Computed values

At the PBEsol+DMFT at 600 K, paramagnetic level, zincblende CoO [F-43m] shows a largest equal-time local moment along one axis in DMFT of 2.87 Bohr magnetons, a largest persistent on-site moment along one axis in the paramagnetic DMFT solution of 2.8 Bohr magnetons and a PM-phase electronic gap within DMFT of 2.7 eV.

At the PBEsol+DMFT at 600 K, paramagnetic level, cubic LaMn7O12 shows a largest equal-time local moment along one axis in DMFT of 4.03 Bohr magnetons, a largest persistent on-site moment along one axis in the paramagnetic DMFT solution of 4.0 Bohr magnetons and a PM-state E_gap (DMFT) of 0.0 eV.

At the PBEsol+DMFT at 600 K, paramagnetic level, double perovskite Ba2MnMoO6 [Fm-3m] shows a largest equal-time local moment along one axis in DMFT of 4.81 Bohr magnetons, a largest persistent on-site moment along one axis in the paramagnetic DMFT solution of 4.8 Bohr magnetons and a PM-phase electronic gap within DMFT of 1.9 eV.

According to PBEsol+DMFT at 600 K, paramagnetic, Cd3Mn2O5 [C2/m] has a largest equal-time local moment along one axis in DMFT of 4.87 Bohr magnetons, a largest persistent on-site moment along one axis in the paramagnetic DMFT solution of 4.9 Bohr magnetons and a PM-phase electronic gap within DMFT of 1.2 eV.

According to PBEsol+DMFT at 600 K, paramagnetic, LiMnTiO4 [C2/c] has a largest equal-time local moment along one axis in DMFT of 3.96 Bohr magnetons, a largest persistent on-site moment along one axis in the paramagnetic DMFT solution of 3.9 Bohr magnetons and a PM-phase electronic gap within DMFT of 1.3 eV.

At the PBEsol+DMFT at 600 K, paramagnetic level, Li4CoTiO6 [C2/m] shows a largest equal-time local moment along one axis in DMFT of 1.56 Bohr magnetons, a largest persistent on-site moment along one axis in the paramagnetic DMFT solution of 1.0 Bohr magnetons and a PM-phase electronic gap within DMFT of 0.3 eV.

At the PBEsol+DMFT at 600 K, paramagnetic level, CsFeMo2O8 [P-3m1] shows a largest equal-time local moment along one axis in DMFT of 4.69 Bohr magnetons, a largest persistent on-site moment along one axis in the paramagnetic DMFT solution of 4.7 Bohr magnetons and a PM-phase electronic gap within DMFT of 3.2 eV.

At the PBEsol+DMFT at 600 K, paramagnetic level, KMnCl3 [Pnma] shows a largest equal-time local moment along one axis in DMFT of 4.87 Bohr magnetons, a largest persistent on-site moment along one axis in the paramagnetic DMFT solution of 4.9 Bohr magnetons and a PM-phase electronic gap within DMFT of 4.6 eV.